Experimentally, unstrained Mg1 O3 Ti1 (ilmenite structure, R-3) has a longitudinal speed of sound of 8.38 km/s (polycrystal). Mg1 O3 Ti1 in No. 63 (constrained to the MgSiO₃ lattice) was studied in DFT-PBEsol, where its hole mass (harmonic mean over directions) equals 0.728 m_e, its shear modulus (Hill average) equals 131.2 GPa, its Young's modulus (Hill average) equals 350.0 GPa, its Poisson's ratio (Hill average) equals 0.334 and its longitudinal speed of sound in a polycrystal equals 10.39 km/s.

Within DFT-r2SCAN, Sr2HgSn in Pm-3m is found to have a volume of 32 Å³/atom.

Within EAM (force field), Ag5 Pt1 in No. 189 is found to have a bulk modulus of 121 GPa.

Ga4SbSe3 in I4/mmm was studied in DFT-r2SCAN, where its elastic constant C33 equals 118.5 GPa, its elastic constant C44 equals 29.52 GPa, its Poisson's ratio (Hill average) equals 0.297, its longitudinal speed of sound in a polycrystal equals 4.185 km/s, its transverse speed of sound in a polycrystal equals 2.250 km/s and its elastic Debye temperature equals 269.9 K.